amorphous In-Ga-Zn-O (In:Ga:Zn = 2:3:1), O atom (bonded to 3 In and 1 Ga; 2.72 Å from the defect) at interstitial H (charge +1; as a hydroxyl; nearest metals Ga at 2.5 Å, Zn at 2.6 Å, Zn at 2.8 Å, In at 2.9 Å and In at 2.9 Å) by r²SCAN (remark: such values missed their lab check; a learned potential made the glass) => ¹⁷O quadrupolar coupling constant C_Q 0.70 MHz, asymmetry parameter of the nuclear quadrupole interaction 0.67
a-InGaO (In:Ga = 1:5), O atom (bonded to 3 Ga; 3.06 Å from the defect) at an O vacancy (charge +2; the missing O was bonded to 3 Ga; nearest metals Ga at 1.9 Å, Ga at 2.2 Å, Ga at 2.8 Å, Ga at 3.0 Å and Ga at 3.3 Å) by LAK on r2SCAN geometries (remark: such values missed their lab check; a learned potential made the glass; includes a lasting rearrangement of the glass) => ¹⁷O quadrupolar coupling constant C_Q 4.58 MHz
amorphous In-Zn oxide (In:Zn = 5:1), O atom (bonded to 4 In at 2.18 to 2.30 Å), defect-free, quenched sample 6 by r²SCAN (remark: such values missed their lab check; a learned potential made the glass) => ¹⁷O quadrupolar coupling constant C_Q 1.80 MHz, asymmetry parameter of the nuclear quadrupole interaction 0.40
amorphous In-Zn oxide (In:Zn = 2:1), O atom (bonded to 2 In and 2 Zn; 3.75 Å from the defect) at an O vacancy holding two H (charge +2; as one H on metal and a hydroxyl; the missing O was bonded to 4 In; nearest metals In at 1.9 Å, In at 2.0 Å, In at 2.4 Å, In at 2.6 Å and In at 3.3 Å) by HSE06 on r2SCAN geometries (remark: such values missed their lab check; a learned potential made the glass; includes a lasting rearrangement of the glass; the sign means little, as η is near 1) => ¹⁷O quadrupolar coupling constant C_Q -4.30 MHz
a-InGaO (In:Ga = 2:1), O atom (bonded to 2 In and 2 Ga at 1.94 to 2.38 Å), quenched sample no. 6, free of defects by r²SCAN (remark: such values missed their lab check; a learned potential made the glass) => ¹⁷O quadrupolar coupling constant C_Q 3.42 MHz, asymmetry parameter of the nuclear quadrupole interaction 0.71
a-GaZnO (Ga:Zn = 1:2), O atom (bonded to 1 Ga and 3 Zn; 3.47 Å from the defect) at an O vacancy (charge +2; the missing O was bonded to 1 Ga and 3 Zn; nearest metals Zn at 2.1 Å, Ga at 2.3 Å, Zn at 2.5 Å, Zn at 2.7 Å and Zn at 2.9 Å) by r²SCAN (remark: such values missed their lab check; a learned potential made the glass; includes a lasting rearrangement of the glass) => ¹⁷O quadrupolar coupling constant C_Q 3.18 MHz, asymmetry parameter of the nuclear quadrupole interaction 0.30
amorphous In-Ga-Zn-O (In:Ga:Zn = 1:4:1), O atom (bonded to 2 Ga and 1 Zn; 3.00 Å from the defect) (the lower in coupling of 2 such) at an O vacancy holding one H (charge +1; as H on metal; the missing O was bonded to 1 In, 2 Ga and 1 Zn; nearest metals Ga at 1.8 Å, In at 2.3 Å, Ga at 2.8 Å, Zn at 2.9 Å and Zn at 3.2 Å) by r²SCAN (remark: such values missed their lab check; a learned potential made the glass) => ¹⁷O quadrupolar coupling constant C_Q 4.96 MHz, asymmetry parameter of the nuclear quadrupole interaction 0.29
amorphous In-Zn oxide (In:Zn = 1:2), O atom (bonded to 4 Zn at 1.92 to 2.04 Å), defect-free, quenched sample 7 by HSE06 on r2SCAN geometries (remark: such values missed their lab check; a learned potential made the glass) => ¹⁷O quadrupolar coupling constant C_Q -1.16 MHz
a-GaZnO (Ga:Zn = 1:1), O atom (bonded to 4 Zn; 3.37 Å from the defect) at an O vacancy (charge 0; the missing O was bonded to 1 Ga and 3 Zn; nearest metals Zn at 1.5 Å, Zn at 1.6 Å, Zn at 1.9 Å, Ga at 1.9 Å and Zn at 3.7 Å) by HSE06 on r2SCAN geometries (remark: such values missed their lab check; a learned potential made the glass) => ¹⁷O quadrupolar coupling constant C_Q -1.94 MHz
amorphous Ga-Zn oxide (Ga:Zn = 5:1), O atom (bonded to 3 Ga; 1.89 Å from the defect) at interstitial H (charge -1; as a hydroxyl; nearest metals Ga at 2.2 Å, Zn at 2.5 Å, Ga at 2.5 Å, Ga at 2.7 Å and Ga at 3.1 Å) by r²SCAN (remark: such values missed their lab check; a learned potential made the glass; metals trap two of the electrons; includes a lasting rearrangement of the glass) => ¹⁷O quadrupolar coupling constant C_Q 4.40 MHz, asymmetry parameter of the nuclear quadrupole interaction 0.45
a-InGaZnO₄ (low density, 5.24 g/cc), O atom (bonded to 1 In, 1 Ga and 1 Zn; 3.73 Å from the defect) at interstitial H (charge +1; as a hydroxyl; nearest metals Zn at 2.5 Å, Zn at 2.6 Å, Ga at 3.3 Å, Zn at 3.4 Å and In at 3.4 Å) by LAK on r2SCAN geometries (remark: such values missed their lab check; a learned potential made the glass; includes a lasting rearrangement of the glass) => ¹⁷O quadrupolar coupling constant C_Q 4.94 MHz
amorphous In-Ga-Zn-O (In:Ga:Zn = 3:2:1), O atom (bonded to 2 In, 1 Ga and 1 Zn; 2.95 Å from the defect) at an O vacancy holding one H (charge -1; as H on metal; the missing O was bonded to 2 In and 1 Ga; nearest metals Ga at 1.9 Å, In at 2.3 Å, In at 2.3 Å, In at 3.3 Å and In at 3.5 Å) by HSE06 on r2SCAN geometries (remark: such values missed their lab check; a learned potential made the glass; it may ionize in a larger cell; metals trap two of the electrons, and in HSE06 such forms are almost never as stable as charge +1) => ¹⁷O quadrupolar coupling constant C_Q 3.25 MHz
amorphous In-Ga-Zn-O (In:Ga:Zn = 1:2:1), O atom (bonded to 2 In and 1 Ga; 2.96 Å from the defect) at an O vacancy with one H 3.9 Å away (charge -1; as H on metal; the missing O was bonded to 1 In, 2 Ga and 1 Zn; the metals nearest to the vacant site are Ga at 1.8 Å, In at 2.0 Å, In at 2.2 Å, Zn at 2.5 Å and In at 3.2 Å) by HSE06 on r2SCAN geometries (remark: such values missed their lab check; a learned potential made the glass; the structure isn't a minimum in HSE06; metals trap two of the electrons, and in HSE06 such forms are almost never as stable as charge +1) => ¹⁷O quadrupolar coupling constant C_Q 3.82 MHz